DFT results

formula	symmetry	method	ΔE$_{mix}$ vs. P$\bar{6}$2m Ca$_{3}$As$_{2}$P and P$\bar{6}$2m Sr$_{3}$As$_{2}$P [meV atom⁻¹]
SrCa2As2P	Amm2	r2SCAN+rVV10	11.23